{"formula": "Ti2TaMo3", "case": "film with its surfaces parallel to the (110) planes, thickness ~9 Å, Nb replacing the outermost Ti atoms", "xc": "HSE06", "work function φ [eV]": 4.7}